First-principles data

Calculations on an ordered alloy with P on 1 of 16 Cu sites in Cu (Fm-3m) (neutral Cu15P cell of symmetry Im-3m, in tension along [110], other stresses relaxed) with r2SCAN (remark: not checked against measurements; earlier instabilities weren't tested) yield an ideal tensile strength (first peak of the true stress) of 4.56 GPa, an engineering tensile strain at the peak stress of 7.5 % and a change in the ideal tensile strength from the pure host's of -16.1 %.